Calculated properties

| compound | case | method | ⁶⁹Ga quadrupole coupling constant [MHz] | net spin within the atom's Voronoi cell [electrons] |
|---|---|---|---|---|
| GaN | Ga-site vacancy adjacent to Ge on the Ga site ($\mathrm{V_{Ga}}$–$\mathrm{Ge_{Ga}}$), charge 0, spin 1, about C1 symmetry, nucleus: Ga with 4 N at 1.92 to 1.95 Å, 1.92 Å from the atom with the most spin, the higher in isotropic coupling's size of 2 such | DD-PBE0 on HSE06 geometries | 10.7 | -0.003 |